Calculated properties

DFT-PBE predicts that TiTa2Al (space group P4/mmm, tetragonal) has a volume per atom of 17.2 Å^3/atom.
DFT-PBE predicts that NiGa2 (space group P-3m1, trigonal) has a volume per atom of 14.8 Å^3/atom.